Relaxed structures from a DFT study of these cases:
- C on N's site with added H near the interface of Al2O3 on GaN(0001)
- C on N's site near the interface of Al2O3 on GaN(0001)

They can include metastable forms and reference structures, such as a clean host or a free molecule. Learned potentials proposed many of the starting structures, and made any amorphous part.

A periodic cell (Al52CGa75H4N74O79, charge +3), relaxed in r2SCAN:
285
Lattice="11.4785 0 0 -0.4415 11.47 0 -0.3313 -0.3754 23.6772" pbc="T T T"
N 7.87 5.505 0.04
N 0.804 10.091 0.047
N 8.748 2.471 0.104
N 2.53 4.009 0.051
N 6.549 0.181 0.223
N 0.342 1.7 0.181
N 10.958 4.795 0.169
N 4.761 6.272 0.188
N 6.975 8.562 0.152
N 3.917 9.363 0.209
N 1.692 7.068 0.26
N 10.054 7.843 0.284
N 9.169 10.911 0.262
Ga 5.17 1.49 0.66
Ga 2.166 2.203 0.678
Ga 7.361 3.749 0.671
Ga 4.316 4.468 0.73
Ga 2.556 10.634 0.737
Ga 8.307 0.743 0.833
Ga 10.478 3.01 0.774
Ga 1.244 5.248 0.8
Ga 9.573 6.024 0.808
Ga 6.568 6.762 0.773
Ga 3.489 7.575 0.826
Ga 0.348 8.362 0.831
Ga 5.686 9.839 0.818
Ga 10.975 11.351 0.783
Ga 8.695 9.106 0.865
N 5.192 1.463 2.653
N 2.113 2.222 2.656
N 10.5 2.991 2.723
N 7.399 3.752 2.674
N 4.311 4.503 2.7
N 6.539 6.806 2.735
N 2.546 10.643 2.704
N 10.953 11.4 2.73
N 8.291 0.715 2.764
N 1.233 5.283 2.752
N 9.608 6.039 2.755
N 3.439 7.576 2.772
N 0.356 8.347 2.778
N 8.725 9.115 2.793
N 5.66 9.875 2.755
Ga 6.513 0.206 3.343
Ga 3.438 0.963 3.311
Ga 0.356 1.723 3.337
Ga 5.645 3.235 3.313
Ga 2.558 3.989 3.331
Ga 4.776 6.281 3.333
Ga 3.882 9.383 3.336
Ga 8.723 2.504 3.355
Ga 10.935 4.771 3.36
Ga 7.842 5.519 3.359
Ga 1.674 7.062 3.382
Ga 10.047 7.826 3.366
Ga 6.962 8.589 3.391
Ga 0.797 10.143 3.367
Ga 9.177 10.907 3.373
N 6.516 0.209 5.299
N 3.427 0.972 5.279
N 0.341 1.737 5.306
N 8.729 2.499 5.32
N 5.642 3.258 5.284
N 2.547 4.005 5.303
N 10.924 4.782 5.326
N 7.852 5.547 5.323
N 4.774 6.303 5.302
N 10.04 7.836 5.328
N 6.962 8.611 5.345
N 3.88 9.389 5.297
N 0.778 10.153 5.325
N 9.171 10.907 5.331
N 1.661 7.07 5.384
Ga 11.368 -0.037 5.942
Ga 8.278 0.712 5.934
Ga 5.194 1.48 5.911
Ga 2.105 2.227 5.939
Ga 7.399 3.768 5.939
Ga 4.316 4.521 5.911
Ga 1.208 5.239 5.91
Ga 6.537 6.822 5.945
Ga 3.479 7.603 5.863
Ga 0.301 8.383 5.899
Ga 5.644 9.904 5.935
Ga 2.557 10.663 5.907
Ga 10.489 3 5.95
Ga 9.607 6.059 5.966
Ga 8.731 9.123 5.958
N -0.11 -0.038 7.91
N 8.272 0.706 7.897
N 5.184 1.492 7.863
N 2.095 2.247 7.916
N 10.492 3.021 7.923
N 7.399 3.784 7.9
N 4.298 4.547 7.874
N 9.61 6.078 7.939
N 6.53 6.849 7.91
N 3.447 7.607 7.87
N 0.319 8.372 7.913
N 8.751 9.12 7.925
N 5.631 9.914 7.899
N 2.553 10.662 7.856
N 1.197 5.274 7.95
Ga 1.662 7.084 8.071
Ga 6.497 0.24 8.537
Ga 3.44 0.966 8.5
Ga 0.326 1.744 8.536
Ga 8.713 2.487 8.511
Ga 5.625 3.265 8.488
Ga 2.565 4.02 8.541
Ga 7.841 5.563 8.548
Ga 4.766 6.32 8.473
Ga 6.966 8.652 8.519
Ga 3.866 9.402 8.485
Ga 0.801 10.167 8.473
Ga 9.153 10.913 8.53
Ga 10.884 4.796 8.601
Ga 10.048 7.842 8.61
N 3.435 0.944 10.444
N 8.69 2.477 10.447
N 5.601 3.288 10.428
N 4.748 6.34 10.422
N 3.831 9.401 10.439
N 0.819 10.206 10.406
N 6.457 0.291 10.502
N 0.31 1.743 10.549
N 2.576 4.017 10.519
N 7.82 5.567 10.527
N 6.95 8.699 10.47
N 9.158 10.918 10.513
N 10.838 4.783 10.591
N 10.057 7.854 10.585
Ga -0.115 -0.073 10.993
Ga 7.366 3.749 11.035
Ga 2.139 2.19 11.072
Ga 10.391 2.968 11.14
Ga 4.356 4.568 11.09
Ga 6.543 6.885 11.072
Ga 5.641 9.993 11.1
Ga 2.547 10.675 11.128
Ga 8.239 0.726 11.187
Ga 5.121 1.558 11.157
Ga 3.8 7.73 11.22
Ga 8.708 9.159 11.17
Ga 1.145 5.041 11.268
Ga 9.533 6.083 11.305
Ga 0.18 8.694 11.362
C 1.054 6.999 11.993
H 8.236 0.588 12.718
O 7.255 3.327 12.838
O 1.989 1.853 12.879
O 4.774 4.765 12.927
O 6.509 7.33 12.856
O -0.137 9.875 12.871
O 5.263 9.978 12.895
O 4.668 1.968 12.961
O 10.26 2.724 13.034
O 1.01 4.191 12.954
O 3.812 7.489 12.992
O 8.94 8.916 12.997
O 2.537 10.622 12.995
O 9.088 6.138 13.168
O 0.753 6.941 13.222
Al 0.494 2.454 13.688
Al 8.056 7.574 13.727
Al 5.605 3.297 13.764
Al 8.636 2.876 13.901
Al 5.3 8.405 13.892
Al 4.101 6.021 13.976
Al 4.058 10.869 14.027
Al 1.083 10.86 14.093
O 0.137 0.665 14.221
Al 1.044 5.388 14.171
Al 3.103 2.12 14.278
Al 10.349 9.17 14.28
O 8.604 1.331 14.825
O 2.563 5.834 14.883
O 6.936 8.6 14.876
O 5.494 0.52 14.995
O 4.159 3.445 14.996
Al 9.419 5.735 14.975
O 4.289 9.422 15.034
O 3.084 0.468 15.1
O 8.945 4.039 15.13
O 5.085 6.855 15.113
O 9.648 7.662 15.143
Al 10.151 0.557 15.229
O 1.485 2.708 15.205
O 6.688 2.974 15.198
O -0.309 5.215 15.156
O 0.564 9.57 15.259
O 9.356 10.314 15.271
Al 6.979 1.173 15.617
O 7.542 5.981 15.617
Al 7.876 9.657 15.973
Al 6.491 7.31 16.188
Al 7.472 4.235 16.259
Al 4.5 0.805 16.546
O 7.097 11.06 16.546
O 10.651 1.565 16.603
Al 2.475 6.478 16.561
Al 4.32 3.895 16.724
Al 4.095 9.165 16.727
Al 0.883 2.193 16.802
O 2.647 8.203 16.754
Al -0.168 5.273 16.919
Al 0.922 8.867 16.895
O 9.653 5.895 17.032
O 0.766 6.748 16.97
Al 9.539 7.664 17.148
O 7.904 8.298 17.116
O 6.127 1.478 17.229
O 3.755 2.313 17.297
O 5.919 4.503 17.331
O 5.327 8.034 17.395
O 0.337 3.719 17.526
O 3.198 5.147 17.462
O 10.692 8.949 17.468
O 4.019 10.751 17.516
O 8.578 3.785 17.71
Al 9.624 2.394 17.853
Al 7.119 0.372 18.078
O 1.579 1.38 18.203
O 1.548 9.763 18.447
O 8.618 1.101 18.526
Al 9.038 5.332 18.724
Al 3.334 2.284 19.042
O 9.676 7.264 19.071
Al 5.087 7.666 19.113
Al 1.581 -0.095 19.211
Al 5.89 4.621 19.174
Al 10.288 9.328 19.175
O 10.766 5.022 19.303
O 5.943 10.83 19.302
O -0.596 11.039 19.315
O 10.591 2.233 19.351
Al 0.341 3.507 19.426
Al 2.951 5.304 19.423
O 4.666 5.993 19.415
O 3.763 8.808 19.44
O 8.703 10.148 19.39
Al 4.141 10.637 19.424
O 2.177 3.642 19.48
O 1.69 6.624 19.482
Al 9.896 0.521 19.644
O 3.435 0.556 19.632
O 4.834 3.252 19.658
O 7.529 5.174 19.685
Al 1.964 8.429 19.68
Al -0.192 6.692 19.848
O 6.523 8.104 19.949
Al 7.139 9.696 19.886
O 0.137 8.499 20.111
O 1.616 -0.319 21.138
O 6.756 2.092 21.313
O 0.497 3.641 21.312
O 3.062 5.149 21.328
O 9.339 0.67 21.365
O 4.016 10.6 21.363
O 3.425 2.272 21.537
O 5.813 4.767 21.54
O 2.06 8.623 21.499
Al 5.261 2.937 21.562
O 8.98 3.872 21.569
O 10.763 6.288 21.551
Al 3.19 0.438 21.686
Al 7.601 5.132 21.664
O 8.022 6.913 21.723
O 4.848 7.634 21.741
O 10.038 9.269 21.732
O 7.259 9.768 21.652
Al 2.239 3.637 21.82
Al 0.499 9.577 21.786
Al 8.358 2.149 21.899
Al 6.646 8.076 21.896
Al 10.601 4.521 21.995
Al 4.497 5.894 22.009
Al 3.681 8.986 22.037
Al 9.626 7.53 22.132
Al 8.785 10.505 22.116
H -0.02 1.308 22.837
H 6.25 -0.231 22.879
H 1.373 6.722 22.916
N 5.273 2.868 23.64
N 3.102 0.515 23.65

A periodic cell (Al52CGa75H4N74O79, charge +1), relaxed in r2SCAN:
285
Lattice="11.4785 0 0 -0.4415 11.47 0 -0.3313 -0.3754 23.6772" pbc="T T T"
N 7.86 5.503 0.043
N 0.796 10.088 0.045
N 8.737 2.465 0.111
N 2.526 4.009 0.061
N 10.95 4.793 0.141
N 6.535 0.174 0.229
N 0.332 1.693 0.185
N 4.75 6.269 0.184
N 6.961 8.561 0.154
N 3.903 9.36 0.199
N 1.681 7.062 0.261
N 10.038 7.843 0.305
N 9.155 10.908 0.273
Ga 5.157 1.486 0.667
Ga 2.156 2.2 0.687
Ga 7.351 3.745 0.677
Ga 4.309 4.466 0.743
Ga 2.544 10.628 0.742
Ga 8.293 0.738 0.845
Ga 10.47 3.011 0.771
Ga 1.227 5.24 0.801
Ga 9.568 6.012 0.809
Ga 6.557 6.756 0.777
Ga 3.476 7.57 0.826
Ga 0.339 8.357 0.838
Ga 5.666 9.831 0.827
Ga 10.965 11.341 0.792
Ga 8.678 9.101 0.881
N 5.174 1.438 2.658
N 2.1 2.197 2.662
N 10.487 2.966 2.72
N 7.383 3.726 2.675
N 4.296 4.482 2.709
N 1.217 5.255 2.75
N 6.519 6.782 2.736
N 2.531 10.616 2.707
N 10.941 11.371 2.735
N 8.273 0.69 2.772
N 9.596 6.01 2.758
N 3.423 7.552 2.766
N 0.341 8.321 2.778
N 8.706 9.091 2.805
N 5.637 9.85 2.761
Ga 3.421 0.933 3.329
Ga 0.341 1.695 3.348
Ga 5.628 3.209 3.329
Ga 6.494 0.179 3.361
Ga 8.71 2.479 3.368
Ga 2.541 3.964 3.352
Ga 10.924 4.741 3.377
Ga 7.823 5.492 3.365
Ga 4.754 6.26 3.353
Ga 1.66 7.033 3.393
Ga 10.035 7.798 3.379
Ga 6.94 8.562 3.405
Ga 3.861 9.35 3.36
Ga 0.783 10.111 3.387
Ga 9.162 10.882 3.387
N 6.494 0.162 5.31
N 3.407 0.92 5.29
N 0.324 1.683 5.306
N 8.713 2.455 5.326
N 5.622 3.211 5.292
N 2.525 3.958 5.318
N 10.913 4.729 5.336
N 7.822 5.5 5.319
N 4.742 6.267 5.314
N 10.024 7.789 5.335
N 6.936 8.568 5.349
N 3.852 9.334 5.314
N 0.762 10.096 5.335
N 9.155 10.865 5.334
N 1.639 7.019 5.365
Ga 5.17 1.432 5.936
Ga 4.297 4.479 5.934
Ga 3.431 7.549 5.922
Ga 0.297 8.318 5.933
Ga 2.535 10.609 5.944
Ga 11.356 -0.092 5.965
Ga 8.26 0.664 5.954
Ga 2.082 2.173 5.964
Ga 10.479 2.942 5.975
Ga 7.381 3.721 5.957
Ga 1.194 5.208 5.951
Ga 9.582 6 5.965
Ga 6.508 6.777 5.963
Ga 8.708 9.08 5.963
Ga 5.614 9.855 5.963
N 11.357 -0.116 7.915
N 8.256 0.639 7.905
N 5.157 1.429 7.88
N 2.067 2.159 7.926
N 10.482 2.928 7.936
N 7.38 3.719 7.91
N 4.283 4.49 7.882
N 9.574 5.987 7.919
N 6.5 6.79 7.913
N 3.394 7.538 7.909
N 0.286 8.297 7.925
N 8.715 9.07 7.913
N 5.595 9.854 7.913
N 2.528 10.589 7.885
N 1.178 5.204 7.967
Ga 1.62 7.011 8.275
Ga 3.416 0.889 8.545
Ga 8.697 2.418 8.535
Ga 5.604 3.204 8.512
Ga 4.739 6.267 8.534
Ga 6.935 8.593 8.535
Ga 0.775 10.099 8.528
Ga 6.48 0.179 8.561
Ga 0.307 1.641 8.608
Ga 2.555 3.927 8.552
Ga 10.854 4.711 8.611
Ga 7.805 5.503 8.575
Ga 9.983 7.76 8.56
Ga 3.838 9.329 8.562
Ga 9.152 10.854 8.568
N 5.593 3.22 10.444
N 6.448 0.227 10.511
N 3.413 0.835 10.486
N 8.679 2.399 10.464
N 2.592 3.862 10.498
N 7.788 5.512 10.543
N 4.735 6.298 10.453
N 9.991 7.737 10.52
N 6.946 8.639 10.47
N 3.837 9.298 10.492
N 0.796 10.026 10.463
N 9.169 10.852 10.515
N 0.298 1.582 10.605
N 10.809 4.666 10.574
Ga 0.295 8.245 10.947
Ga 7.361 3.688 11.034
Ga 2.117 2.085 11.108
Ga 10.4 2.859 11.147
Ga 4.34 4.525 11.085
Ga 1.163 4.972 11.139
Ga 6.479 6.844 11.11
Ga 8.717 9.094 11.12
Ga 5.592 9.904 11.08
Ga 8.235 0.635 11.196
Ga 5.102 1.492 11.175
Ga 2.535 10.54 11.173
Ga -0.547 11.201 11.239
Ga 9.526 5.987 11.292
C 1.611 6.864 11.333
Ga 3.459 7.552 11.255
H 8.27 0.554 12.733
O 0.831 7.183 12.688
O 1.966 1.926 12.949
O 7.281 3.332 12.855
O 1.027 4.334 12.926
O 4.812 4.785 12.92
O 6.614 7.369 12.877
O 5.349 10.062 12.896
O -0.208 10.39 12.944
O 4.674 1.989 12.978
O 4.024 7.567 13.004
O 9.046 8.97 12.954
O 2.569 10.704 13.047
O 10.287 2.777 13.058
O 9.098 6.161 13.155
Al 8.155 7.655 13.71
Al 0.527 2.677 13.756
Al 5.626 3.329 13.759
Al 1.017 5.815 13.84
Al 5.376 8.467 13.837
Al 8.67 2.923 13.913
Al 4.158 6.087 13.943
Al 4.125 10.909 13.998
Al 1.097 11.073 14.132
Al 10.395 9.352 14.204
Al 3.103 2.217 14.319
O 0.214 0.906 14.487
O 2.539 5.993 14.73
O 8.614 1.39 14.85
Al 9.448 5.781 14.924
O 6.981 8.638 14.876
O 5.51 0.573 15.008
O 4.199 3.507 15.001
O -0.244 5.431 14.963
O 4.383 9.476 15.027
O 9.01 4.083 15.149
O 9.65 7.747 15.105
O 3.083 0.58 15.163
O 6.715 3.035 15.214
O 5.102 6.811 15.2
O 0.586 9.636 15.201
Al 10.165 0.658 15.3
O 1.544 2.897 15.27
O 9.377 10.405 15.277
Al 6.991 1.229 15.631
O 7.607 6.021 15.683
Al 7.911 9.707 15.971
Al 6.519 7.348 16.183
Al 7.5 4.287 16.27
Al 2.559 6.564 16.419
Al 4.492 0.865 16.534
O 7.124 11.103 16.569
O 10.605 1.658 16.701
Al 4.337 3.966 16.713
Al -0.047 5.346 16.71
O 2.703 8.285 16.719
Al 4.153 9.232 16.705
Al 0.858 2.278 16.791
Al 0.955 8.887 16.826
O 0.849 6.834 16.874
O 9.784 5.922 17.01
Al 9.575 7.689 17.065
O 7.949 8.348 17.12
O 6.138 1.521 17.241
O 3.784 2.383 17.306
O 5.934 4.54 17.351
O 3.205 5.233 17.4
O 5.374 8.11 17.405
O 10.725 8.962 17.434
O 0.315 3.836 17.524
O 4.034 10.806 17.517
O 8.575 3.86 17.732
Al 9.59 2.463 17.925
Al 7.116 0.406 18.092
O 1.576 1.448 18.191
O 1.549 9.8 18.426
O 8.589 1.159 18.596
Al 9.076 5.396 18.716
Al 3.331 2.329 19.029
O 9.684 7.274 19.052
Al 5.085 7.698 19.099
Al 10.297 9.359 19.121
Al 1.58 -0.051 19.179
Al 5.9 4.65 19.179
O 5.943 10.848 19.309
O -0.598 11.077 19.272
O 10.598 2.273 19.387
Al 0.34 3.563 19.421
O 2.181 3.699 19.44
Al 2.933 5.359 19.379
O 4.656 6.023 19.405
O 3.756 8.833 19.441
O 8.714 10.169 19.398
Al 4.134 10.666 19.413
O 10.708 5.016 19.467
O 1.656 6.659 19.466
O 3.422 0.59 19.624
Al 9.903 0.553 19.655
O 4.845 3.274 19.674
O 7.542 5.214 19.694
Al 1.946 8.466 19.654
Al -0.209 6.719 19.866
Al 7.144 9.709 19.881
O 6.517 8.121 19.958
O 0.118 8.543 20.1
O 1.597 -0.297 21.126
O 6.752 2.097 21.324
O 0.522 3.652 21.32
O 3.051 5.178 21.317
O 9.348 0.681 21.381
O 3.998 10.622 21.357
O 3.415 2.292 21.536
O 5.811 4.786 21.539
O 2.047 8.643 21.481
Al 5.258 2.95 21.555
O 8.968 3.879 21.583
O 10.787 6.346 21.593
Al 3.17 0.457 21.679
Al 7.602 5.147 21.655
O 8.022 6.931 21.734
O 4.839 7.648 21.744
O 7.256 9.781 21.651
Al 2.244 3.663 21.835
O 10.034 9.285 21.759
Al 0.485 9.592 21.776
Al 8.354 2.159 21.908
Al 10.603 4.546 21.946
Al 6.639 8.089 21.897
Al 4.487 5.907 22.004
Al 3.667 9 22.024
Al 8.78 10.515 22.127
Al 9.621 7.553 22.158
H -0.025 1.3 22.841
H 6.237 -0.237 22.886
H 1.351 6.716 22.918
N 3.089 0.514 23.648
N 5.263 2.867 23.642

A periodic cell (Al52CGa75H4N74O79, charge -1), relaxed in r2SCAN:
285
Lattice="11.4785 0 0 -0.4415 11.47 0 -0.3313 -0.3754 23.6772" pbc="T T T"
N 7.865 5.502 0.033
N 0.796 10.096 0.024
N 8.742 2.46 0.1
N 2.529 4.005 0.088
N 10.956 4.794 0.104
N 6.969 8.559 0.143
N 6.544 0.178 0.227
N 0.341 1.693 0.181
N 4.757 6.269 0.154
N 1.691 7.067 0.238
N 3.913 9.373 0.185
N 10.051 7.839 0.274
N 9.158 10.891 0.276
Ga 5.165 1.49 0.675
Ga 2.163 2.194 0.704
Ga 7.36 3.742 0.671
Ga 4.32 4.474 0.746
Ga 2.549 10.631 0.739
Ga 8.306 0.737 0.846
Ga 10.479 3.017 0.754
Ga 1.225 5.248 0.791
Ga 9.582 6.01 0.79
Ga 6.561 6.755 0.767
Ga 3.49 7.576 0.806
Ga 0.348 8.363 0.819
Ga 5.677 9.834 0.823
Ga 10.97 11.343 0.789
Ga 8.691 9.085 0.878
N 5.192 1.448 2.663
N 2.119 2.205 2.669
N 10.508 2.978 2.706
N 7.403 3.734 2.671
N 4.316 4.495 2.705
N 1.233 5.269 2.731
N 9.618 6.021 2.738
N 6.538 6.793 2.724
N 3.446 7.568 2.742
N 2.547 10.629 2.7
N 10.959 11.382 2.73
N 8.294 0.698 2.772
N 0.36 8.339 2.753
N 8.729 9.097 2.798
N 5.657 9.862 2.757
Ga 3.439 0.941 3.345
Ga 5.647 3.221 3.335
Ga 6.514 0.191 3.37
Ga 0.359 1.706 3.355
Ga 8.735 2.491 3.369
Ga 2.557 3.982 3.353
Ga 10.947 4.755 3.377
Ga 7.848 5.505 3.358
Ga 4.77 6.278 3.353
Ga 1.679 7.05 3.382
Ga 10.065 7.808 3.381
Ga 6.963 8.574 3.404
Ga 3.876 9.363 3.366
Ga 0.802 10.12 3.395
Ga 9.186 10.89 3.394
N 6.524 0.184 5.317
N 3.433 0.941 5.302
N 0.356 1.702 5.309
N 8.75 2.472 5.323
N 5.652 3.227 5.295
N 2.553 3.985 5.305
N 10.947 4.752 5.323
N 7.858 5.52 5.308
N 4.77 6.291 5.3
N 1.671 7.047 5.321
N 10.065 7.811 5.324
N 6.971 8.592 5.343
N 3.874 9.364 5.311
N 0.793 10.118 5.332
N 9.191 10.886 5.339
Ga 4.322 4.505 5.93
Ga 3.44 7.571 5.942
Ga -0.08 -0.074 5.989
Ga 8.294 0.684 5.966
Ga 5.193 1.45 5.957
Ga 2.113 2.208 5.978
Ga 10.52 2.971 5.982
Ga 7.417 3.741 5.954
Ga 1.233 5.261 5.976
Ga 9.624 6.027 5.965
Ga 6.537 6.798 5.952
Ga 0.35 8.329 5.972
Ga 8.753 9.095 5.971
Ga 5.638 9.871 5.966
Ga 2.554 10.633 5.978
N -0.072 -0.077 7.938
N 8.294 0.671 7.916
N 5.183 1.451 7.904
N 2.109 2.205 7.934
N 10.531 2.958 7.938
N 7.429 3.741 7.901
N 4.324 4.517 7.873
N 1.225 5.249 7.917
N 9.624 6.023 7.912
N 6.553 6.815 7.893
N 3.442 7.577 7.869
N 0.342 8.334 7.9
N 8.767 9.097 7.916
N 5.635 9.882 7.913
N 2.547 10.634 7.925
Ga 8.756 2.452 8.542
Ga 5.646 3.239 8.505
Ga 4.771 6.313 8.492
Ga 6.987 8.618 8.519
Ga 6.515 0.199 8.57
Ga 3.426 0.938 8.601
Ga 0.364 1.681 8.638
Ga 2.574 3.992 8.555
Ga 10.932 4.757 8.59
Ga 7.861 5.533 8.555
Ga 1.673 7.06 8.586
Ga 10.079 7.797 8.578
Ga 3.862 9.349 8.553
Ga 0.792 10.093 8.597
Ga 9.203 10.884 8.575
N 5.657 3.253 10.428
N 4.819 6.329 10.42
N 6.491 0.237 10.528
N 8.764 2.441 10.477
N 2.622 3.964 10.512
N 7.842 5.533 10.516
C 1.673 7.041 10.535
N 10.044 7.777 10.528
N 6.997 8.665 10.453
N 3.868 9.365 10.502
N 0.791 10.088 10.549
N 9.221 10.894 10.521
N 3.405 0.934 10.561
N 0.366 1.658 10.635
N 10.884 4.731 10.566
Ga 7.425 3.719 11.025
Ga 1.24 5.239 11.021
Ga 4.394 4.566 11.062
Ga 6.536 6.861 11.067
Ga 3.45 7.539 11.054
Ga 8.777 9.118 11.093
Ga 5.634 9.9 11.067
Ga 8.29 0.668 11.176
Ga 5.153 1.526 11.173
Ga 10.499 2.939 11.158
Ga 0.347 8.277 11.175
Ga 2.536 10.61 11.195
Ga -0.067 -0.165 11.29
Ga 2.134 2.24 11.251
Ga 9.571 6.03 11.269
H 8.339 0.594 12.71
O 6.541 7.37 12.841
O 7.397 3.327 12.853
O 4.92 4.77 12.878
O 1.225 5.208 12.896
O 9.081 8.944 12.926
O 5.276 9.861 12.886
O 4.836 1.964 12.954
O 3.464 7.21 12.967
O 1.856 2.602 13.081
O 10.453 3.066 13.082
O 9.019 6.124 13.116
O 0.378 8.046 13.143
O -0.263 10.779 13.098
O 2.557 10.849 13.099
Al 1.659 6.853 13.469
Al 5.728 3.313 13.65
Al 8.14 7.649 13.67
Al 8.818 2.893 13.851
Al 0.514 3.844 13.883
Al 5.3 8.298 13.882
Al 4.159 10.808 13.935
Al 10.609 9.211 14.036
Al 4.051 5.762 14.118
Al 1.13 11.217 14.29
Al 2.818 2.529 14.574
O 8.651 1.342 14.747
O -0.368 5.078 14.904
Al 9.392 5.7 14.876
O 2.445 6.189 14.936
O 6.957 8.613 14.866
O 5.537 0.387 14.99
O 4.022 3.917 14.983
O 5.113 6.824 15.036
O 4.18 9.332 14.977
O 9.65 7.607 15.098
O 0.408 0.84 15.161
O 3.047 0.851 15.212
O 6.526 2.974 15.24
O 8.876 3.997 15.163
O 9.462 10.237 15.204
O 0.76 9.73 15.26
Al 10.145 0.496 15.362
O 1.37 3.2 15.444
Al 7.005 1.165 15.56
O 7.52 5.942 15.643
Al 7.982 9.629 15.936
Al 6.518 7.306 16.148
Al 7.437 4.222 16.276
Al 4.491 0.837 16.461
O 7.272 11.089 16.538
Al 0.608 1.978 16.631
Al -0.216 4.999 16.641
Al 2.284 6.46 16.64
Al 4.341 4.041 16.747
Al 4.009 9.112 16.681
O 10.321 1.37 16.872
O 2.494 8.203 16.911
Al 0.969 9.22 16.915
O 9.677 5.804 16.988
Al 9.638 7.589 17.001
O 7.979 8.268 17.087
O 6.13 1.408 17.182
O 3.83 2.415 17.216
O 0.67 6.353 17.181
O 5.299 8.026 17.345
O 5.921 4.568 17.386
O 10.776 8.905 17.425
O 3.943 10.742 17.425
O -0.118 3.492 17.549
O 3.236 5.246 17.505
O 8.474 3.789 17.776
Al 9.583 2.458 18.023
Al 7.156 0.363 18.055
O 1.529 1.407 18.111
O 1.569 9.908 18.503
Al 9.044 5.343 18.691
O 8.482 1.191 18.76
Al 3.263 2.326 18.899
O 9.71 7.245 19.011
Al 5.067 7.676 19.072
Al 10.254 9.276 19.116
Al 1.515 0.008 19.231
Al 5.889 4.645 19.216
O 5.893 10.793 19.222
O 2.108 3.672 19.346
O 8.669 10.121 19.344
Al 4.076 10.669 19.333
O -0.639 11.009 19.314
Al 0.286 3.457 19.411
Al 2.935 5.308 19.412
O 3.749 8.825 19.409
O 10.557 2.171 19.536
O 10.675 4.941 19.495
O 4.658 6.021 19.484
O 1.716 6.65 19.543
O 3.402 0.633 19.587
Al 9.845 0.487 19.672
O 4.777 3.285 19.651
O 7.533 5.213 19.712
Al 1.949 8.457 19.653
Al -0.171 6.659 19.774
O 6.5 8.099 19.93
Al 7.099 9.697 19.858
O 0.129 8.51 20.066
O 1.577 -0.246 21.142
O 6.722 2.085 21.332
O 0.537 3.612 21.325
O 3.053 5.11 21.321
O 3.98 10.637 21.312
O 9.305 0.622 21.408
Al 5.229 2.938 21.546
O 5.811 4.761 21.528
O 10.805 6.333 21.545
O 2.046 8.689 21.47
O 3.413 2.288 21.574
O 8.956 3.857 21.58
O 7.232 9.765 21.629
Al 3.174 0.47 21.677
Al 7.605 5.132 21.651
O 8.025 6.924 21.721
O 4.831 7.656 21.742
O 10.024 9.269 21.721
Al 0.475 9.608 21.751
Al 8.34 2.132 21.886
Al 2.234 3.63 21.882
Al 10.606 4.534 21.888
Al 6.635 8.073 21.884
Al 4.486 5.9 21.963
Al 3.672 9.022 22.01
Al 9.64 7.527 22.121
Al 8.759 10.477 22.137
H -0.005 1.298 22.837
H 6.247 -0.223 22.883
H 1.352 6.716 22.895
N 5.266 2.868 23.649
N 3.099 0.513 23.652
